{"compound": "LaTeF", "space_group": "P63/mmc", "method": "r2SCAN+rVV10", "calculated E_gap [eV]": 1.22}
{"compound": "yttrium scandium oxide (Y7ScO12)", "space_group": "No. 15", "method": "r2SCAN+rVV10", "calculated E_gap [eV]": 4.47}
{"compound": "B2SeS", "space_group": "R3m", "method": "HSE06 with spin-orbit coupling", "calculated E_gap [eV]": 2.77}
{"compound": "orthorhombic TiGd2O5", "method": "DFT-HSE06", "calculated E_gap [eV]": 5.14}